r2SCAN run on Sr₃Ag₃Au (C2/m) finished: volume = 29.0 Å³ per atom
r2SCAN run on Ba₄Sr₂Y₃Sb₃O₁₈ (P1) finished: volume = 14.7 Å³ per atom
r2SCAN run on SrGdAl₃O₇ (Cmm2) finished: volume = 13.1 Å³ per atom
r2SCAN run on Mg₃AuN (Pm3̄m) finished: volume = 15.2 Å³ per atom
r2SCAN+rVV10 run on RbTlGeOS₂ (C2/m) finished: volume = 25.6 Å³ per atom
r2SCAN run on Bi₂TiO₅ (Cmcm) finished: volume = 15.8 Å³ per atom
r2SCAN+U run on Ra₂UO₄ (Pbam) finished: volume = 19.8 Å³ per atom
r2SCAN run on LaBiScO₂ (Cmcm) finished: volume = 20.6 Å³ per atom
r2SCAN run on Ag₃Au₄Al₂ (C2/m) finished: volume = 16.9 Å³ per atom
r2SCAN+rVV10 run on Rb2La2US6 (C2/m) finished: volume = 32.1 Å³ per atom
r2SCAN+rVV10 run on Ag₃SAt (P2₁) finished: volume = 24.8 Å³ per atom
r2SCAN run on Ni₂Pt₆B (Fm3̄m) finished: volume = 14.1 Å³ per atom